- BaCuSi (P213), (2 0 1) slab: DFT (r2SCAN) adsorption energy of N by r2SCAN -0.84 eV
- YBi2Mn3O11 (Pn-3): DFT (r2SCAN) shear modulus 84 GPa, Young's modulus 216 GPa
- Y2OsRh (Fm-3m), (3 3 1) slab: DFT (r2SCAN) surface energy 1.8 J/m²
- MgSe (Cmcm): G₀W₀@r²SCAN (with r²SCAN's spin-orbit coupling added) theoretical least direct gap by G0W0 with spin-orbit coupling 3.49 eV, theoretical excess of the least direct gap over the band gap by G0W0 with spin-orbit coupling 0.00 eV